Computed values

gaseous RuCl(CO)4, name: tetracarbonylchlororuthenium
functional: binary-encounter-Bethe (BEB) theory on G0W0 levels//ωB97X-D3(BJ)
remark: not checked against measurements
total electron-impact ionization cross section at 50 eV: 18.9 Å²
total electron-impact ionization cross section at 70 eV: 20.6 Å²
total electron-impact ionization cross section at 100 eV: 20.6 Å²
total electron-impact ionization cross section at 200 eV: 17.2 Å²
total electron-impact ionization cross section at 500 eV: 10.5 Å²
total electron-impact ionization cross section at 1000 eV: 6.47 Å²

β-Si3N4(0001) functionalized with NH2 at 6.0/nm² and NH at 6.0/nm², band of the free N-H stretch of hydrogen-bonded NH2 bonded to Si (one mode per cell) at the reacting site before the step N-HfCl(NH2)2* + NH3 → N-Hf(NH2)3* + HCl (earlier: HfCl4 binds at N-H and loses Cl as HCl, then NH3 replaces the grafted group's Cl with NH2, releasing HCl (twice)), lateral cell size 1.5 nm²
functional: DFT-PBEsol
remark: not checked against measurements; rough, from few k-points
infrared intensity (per cell, summed over both in-plane directions): 32 km/mol

amorphous In-Ga-Zn-O (In:Ga:Zn = 1:4:1), O atom (bonded to 2 Ga and 1 Zn; 3.89 Å from the defect) at an O vacancy (charge +2; the missing O was bonded to 2 Ga and 1 Zn; nearest metals Ga at 2.3 Å, Zn at 2.4 Å, Ga at 2.6 Å, Ga at 3.5 Å and Ga at 3.6 Å)
functional: HSE06 on r2SCAN geometries
remark: such values missed their lab check; a learned potential made the glass
quadrupole coupling C_Q of ¹⁷O: 5.20 MHz

SF6 adsorbed on amorphous HfO2 with 6.7 F per nm², adsorbed as the whole molecule, 0.84 per square nanometre
functional: ωB97M-V//r2SCAN+rVV10
remark: not checked against measurements; one small patch, and a learned potential made the glass; the surface is metastable, as it has a lower form
adsorption energy (negative if bound): -0.54 eV

cubic Y2O3 (Ia-3), N on O's site next to a vacancy of Y, charge 0, spin 1, on the Y site with 6 O at a mean 2.28 Å, about C1 symmetry, nucleus: O with 4 Y at 2.29 to 2.31 Å, 3.71 Å from the atom with the most spin
functional: PBEsol on HSE06 geometries
isotropic ¹⁷O hyperfine coupling a: -0.73 MHz
axial ¹⁷O hyperfine coupling b (A∥ = a + 2b): -0.68 MHz
net spin on the atom (in its Voronoi cell): 0.007 electrons

PbZrO3 (Pbam), Bi on Zr's site, with the pure elements as reservoirs
functional: DFT-HSE06
remark: a hybrid suits this metal reservoir poorly; not checked against measurements
formation energy with Fermi level in mid gap: 7.99 eV
most stable charge with Fermi level in mid gap: -1 e
formation energy with Fermi level at valence band top (charge +1): 7.07 eV
formation energy with Fermi level at valence band top (charge -1): 9.96 eV
formation energy with Fermi level at valence band top (charge -3): 16.85 eV

a-GeS2, one HF molecule, at the migration bottleneck of one glass model, centred 2.71 Å from the nearest atom before gas insertion, tightest contact 2.42 Å from guest H to host S
functional: r2SCAN+rVV10
remark: a learned potential made the glass
length of the hop over the barrier: 2.8 Å
largest net move of an atom of the glass in the hop over the barrier: 0.9 Å
barrier of that single hop from its shallower side (at coarser settings): 0.13 eV
barrier of that single hop from its deeper side (at coarser settings): 0.14 eV

CH2 on silicon-terminated tetragonal MoSi2(112) with a pre-existing CH3 coverage of 6.5 per nm², simulation cell of 1.24 nm² in the surface plane
functional: r2SCAN+rVV10//rev-vdW-DF2
remark: the same calculation in rev-vdW-DF2 missed its lab check on clean surfaces; the surface itself rearranges; the layer has a lower arrangement that the search missed; may include a further rebuilding of the surface
formation energy (against CH4(g) and H2(g)): 0.87 eV
change in adsorption energy from the clean surface (positive if weaker): 0.28 eV

H-terminated Si(100)-(2×1) (one H per dimer atom), etch step (*Si)2(*SiH)SiI + HI(g) → (*Si)(*SiH)SiI2 + *SiH (HI breaking the Si-Si back bond), periodic slab with a lateral area of 1.18 nm²
functional: RPBE//r2SCAN+rVV10
remark: r2SCAN+rVV10 missed its lab check on barriers; a lower path may exist
activation barrier (from the adsorbed state): 1.89 eV
transition-state energy (relative to the separated reactants): 1.94 eV
reverse barrier: 0.40 eV
overall barrier (largest rise from any state to a later one): 1.94 eV

HfZrO4 (Pc), Ga on Hf's site next to Ta on Hf's site, polar orthorhombic phase, Hf and Zr in alternate (001) planes, charge +1, spin 1/2, about C1 symmetry, nucleus: Ta with 7 O at 1.92 to 2.27 Å, part of the defect, 4.22 Å from the atom with the most spin
functional: PBEsol on HSE06 geometries
remark: transition-metal guests' couplings missed their lab check; a lower, rearranged state exists; the PAW potential made test molecules' isotropic parts too large; the isotropic part lacks core polarization
isotropic ¹⁸¹Ta hyperfine coupling a: 0.10 MHz

a-InGaO (In:Ga = 1:1), O atom (bonded to 3 In at 2.10 to 2.18 Å), pristine structure from quench run 7
functional: r2SCAN with semicore states
remark: such values missed their lab check; a learned potential made the glass
quadrupole coupling C_Q of ¹⁷O: 5.73 MHz

rock salt magnesium oxide, Zn at the Mg position (Zn_Mg), charge +1, spin 1/2, about D2h symmetry, nucleus: O with 6 Mg at 2.09 to 2.12 Å, 3.01 Å from the atom with the most spin, mean of 4 alike
functional: DFT-HSE06
isotropic ¹⁷O hyperfine coupling a: -0.66 MHz
axial ¹⁷O hyperfine coupling b (A∥ = a + 2b): -1.85 MHz
quadrupole coupling eQVzz/h of ¹⁷O: -0.37 MHz
field-gradient asymmetry η: 0.52
net spin on the atom (in its Voronoi cell): 0.010 electrons
net p spin on the atom (in its PAW sphere): 0.009 electrons

reaction Si2Cl6* → 2 SiCl3* on Co/Si-terminated CoSi(100) precovered with 1.9 (Cp) per nm², simulation cell of 1.56 nm² in the surface plane
functional: r2SCAN+rVV10//rev-vdW-DF2
remark: the same calculation in rev-vdW-DF2 missed its lab check on clean surfaces' barriers; the barrier may be far too high, as the path may not begin at the reactant's lowest pose; the slab's lower magnetic state isn't used
activation barrier from the adsorbed reactant: 1.51 eV
energy of the transition state relative to the gas-phase reactant: -0.47 eV

Ga vacancy near the interface of a SiO2 layer on a GaN(1-100) substrate, 1.5 Å from interface 2 on the GaN side, site with 4 N neighbors
functional: HISS
remark: one site in one model; the defect moves or rebonds away from this site; the same calculation in HSE06 missed its lab check
transition level above valence band of GaN (+3/+1): 1.14 eV
transition level above valence band of GaN (+1/0): 0.55 eV

Fd-3m diamond containing 5.5×10²¹ cm⁻³ of substitutional In (3.12% of all C sites), periodically doped with neutral impurities, r2SCAN cell parameters from before doping, excluding SOC
functional: DFT-r2SCAN
remark: not checked against measurements; its carriers are neither clearly free nor bound; the valence band edge is ill-defined
calculated mean energy of the second-lowest impurity band in the gap (above the valence band edge): 0.76 eV
calculated bottom of the second-lowest impurity band in the gap (above the valence band edge): 0.31 eV
calculated top of the second-lowest impurity band in the gap (above the valence band edge): 1.48 eV
filling of the second-lowest impurity band in the gap: 76 %
share on In of the second-lowest impurity band in the gap: 26 %
share on In's neighbors of the second-lowest impurity band in the gap: 36 %

ethanoic acid adsorbed on the clean (100) face of TiC, adsorbed as the whole molecule, 0.82 per square nanometre
functional: vdW-DF2
remark: the same calculation in r2SCAN+rVV10 missed its lab check
adsorption energy (negative if bound): -0.83 eV

pristine ruthenium (0001) substrate, surface Ru atom (bonded to 9 Ru, and to Ru of the adsorbate; level with the adsorbate-free surface's top heavy atom; one of 3 alike) beside intact adsorbed (benzene)(1,3-cyclohexadiene)ruthenium, at a coverage of 0.99/nm²
functional: PBEsol ΔSCF on r2SCAN+rVV10 geometries
remark: its lab check passed, but had no case like this; partly dissociated, with a bond stretched by over 18%
core-level Ru 3d5/2 binding energy (from the Fermi level, calibrated to one measured line): 279.78 eV
core-level Ru 3d5/2 binding-energy shift (relative to the substrate's own line): -0.22 eV

adsorbate-free In2O3(111) in the bixbyite structure, C atom (bonded to H, O and 2 C) of intact adsorbed iPrOH, at a coverage of 0.56/nm²
functional: r2SCAN ΔSCF on r2SCAN+rVV10 geometries
remark: not checked against measurements
core-level C 1s binding-energy shift (relative to C bonded to H, O and 2 C in gaseous iPrOH): -0.17 eV
initial-state part of the C 1s shift (relative to C bonded to H, O and 2 C in gaseous iPrOH): 1.07 eV
final-state (screening) part of the C 1s shift (relative to C bonded to H, O and 2 C in gaseous iPrOH): -1.24 eV

hexagonal pentatitanium trisilicide (P6_3/mcm), interstitial Cl (Cl_i) diffusion, along [001], the fastest diffusion direction
functional: RPBE + harmonic transition-state theory on rescaled r2SCAN geometries and vibrations
remark: not checked against measurements; one saddle of the network is mostly a move of host atoms, with an assumed prefactor
log10 of the diffusivity in m²/s (100 °C): -41.8
log10 of the diffusivity in m²/s (400 °C): -26.1
log10 of the diffusivity in m²/s (800 °C): -18.8
activation energy of diffusion (Arrhenius slope at 400 °C): 2.62 eV
log10 of the diffusion prefactor D0 in m²/s (400 °C): -6.5

a-InGaZnO4, reaction Zn-O + H2 → Zn-H + H-O of one molecule with one Zn-O bond, one reaction site chosen for a low transition state: 1.97 Å bond, attacked Zn 4-fold coordinated by O, leaving O linked to 2 Zn and 2 In, making angles of 84°, 113° and 166° with the bond
functional: r2SCAN on r2SCAN+rVV10 geometries
remark: the same calculation in r2SCAN+rVV10 missed its lab check on reaction energies; a learned potential made the glass; other bonds change too; the search is unsure in glasses with a metal; reducing the cations instead may be far more favourable
reaction energy (from the free gas and the empty glass, negative if favourable): 0.34 eV

a-InZnO (In:Zn = 1:3), O atom (bonded to 2 In and 2 Zn; 3.88 Å from the defect) at interstitial H (charge +1; as a hydroxyl; nearest metals Zn at 2.2 Å, Zn at 2.3 Å, Zn at 2.5 Å, Zn at 2.7 Å and Zn at 2.7 Å)
functional: HSE06 on r2SCAN geometries
remark: such values missed their lab check; a learned potential made the glass
quadrupole coupling C_Q of ¹⁷O: -3.44 MHz

the reactant complex of the gas-phase protolysis Hf(NH2)I3 + NH3 → Hf(NH2)2I2 + HI, singlet
functional: ωB97X-D3(BJ)
Hf-I distance (bond that the reaction breaks): 2.72 Å
Hf-I Mayer bond order (bond that the reaction breaks): 1.04
H-N distance (bond that the reaction breaks): 1.02 Å
H-N Mayer bond order (bond that the reaction breaks): 0.97
Hf-N distance (bond that the reaction forms): 2.39 Å
Hf-N Mayer bond order (bond that the reaction forms): 0.38

aluminum fluoride, lattice F atom given an initial recoil energy, 176-atom α-AlF3 supercell at 0 K, knock-on atom bonded to 2 Al, direction [-0.81 -0.19 1 0.1], angle to nearest bond 79°, miss distance 0.8 Å at the F atom 3.3 Å ahead, single MD run after a 35.7 eV kick
functional: HSE06 on r2SCAN geometries
remark: not checked against measurements
potential energy over the perfect crystal's (at the trajectory's highest frame): 24.80 eV

gaseous GeCl(OEt), name: chloro(ethoxo)germanium
functional: binary-encounter-Bethe (BEB) theory on Hartree-Fock orbitals with an ωB97M-V threshold
remark: this method missed its lab check
peak total electron-impact ionization cross section: 12.9 Å²

Sr-doped Pbcn HfO2 with 3.12% of the cation sites substituted, charge-compensating vacancies on 1.56% of the O sites and additional uncompensated vacancies on 3.12% of the O sites, relaxed lattice parameters and positions (zero stress), one Hf31SrO61 SQS, no configurational averaging
functional: HSE06 on r2SCAN+rVV10 geometries
remark: not checked against measurements; an electronic state is unsure
calculated band gap (counting any defect levels): 1.59 eV

Al2O3-on-GaN heterostructure with (0001) substrate orientation, Ga atom (bonded to 1 O at 1.89 Å and 3 N at 1.94 to 1.96 Å; 2.6 Å from the defect's centre; 0.9 Å into the GaN from the interface at the Ga face (0001) of GaN) at interstitial H (charge -1; 2.7 Å into the GaN from the interface at the Ga face (0001) of GaN) in a stack
functional: DFT-HSE06
remark: one small model of the interface; the glass has partly ordered
intrinsic-atomic-orbital (IAO) charge of Ga (ground state): 0.94 e

tetragonal Al4Ca (I4/mmm), reconfigured defect derived from C substituting for Al, initially on the 4d Al site
functional: RPBE + defect scattering theory
remark: not checked against measurements; a host atom left its site as it relaxed; may depend on the cell's size
residual resistivity in the dilute limit (averaged over directions): 63.8 μΩ cm per at.%

single Pd adatom on clean NiSi(010) (Pnma setting with b as the shortest axis)
functional: rev-vdW-DF2
remark: the same calculation in r2SCAN+rVV10 missed its lab check on metal adatoms; the thin slab distorts; the surface is metastable, as it has a lower form
adsorption energy from the free atom (negative if bound): -4.859 eV

Hf (P63/mmc), B trapped at a vacancy, B next to 6 Hf
functional: RPBE on rescaled r2SCAN geometries
remark: not checked against measurements; a site further from the vacancy may bind it more
binding energy of interstitial B to the vacancy (positive if they attract, without zero-point energy): -0.03 eV
binding energy of interstitial B to the vacancy (positive if they attract, with zero-point energy from r2SCAN): -0.03 eV

a single Re adatom on bare θ-TaN(0001), ending in Ta
functional: RPBE
remark: the same calculation in r2SCAN+rVV10 missed its lab check on barriers
hopping diffusion barrier in the easiest direction: 0.352 eV

baddeleyite (zirconia), N at the O position paired with Y at the Zr position (N_O–Y_Zr), lowest-energy configuration for each charge state
functional: DFT-HSE06
remark: not checked against measurements
relaxation volume (charge +1, Fermi level at the valence band top): 9.0 Å³
relaxation volume (charge +1, Fermi level at the conduction band bottom): 8.4 Å³

F transport along the coincidence interface of Ru(0001) with TiN(111), Ti-terminated, 16:13 heterointerface supercell, azimuthal angle 13.9°, misfit strain of 0.3% and 0.3% accommodated in TiN
functional: DFT-r2SCAN
remark: this method missed its lab check; an idealized interface
migration barrier of the pair of substitutional F and a vacancy on Ru sites (along [2-1-10]): 2.98 eV
migration barrier of the pair of substitutional F and a vacancy on Ru sites (along [01-10]): 2.98 eV
migration barrier of the interstitial F (along [2-1-10]): 2.04 eV
migration barrier of the interstitial F (along [01-10]): 2.04 eV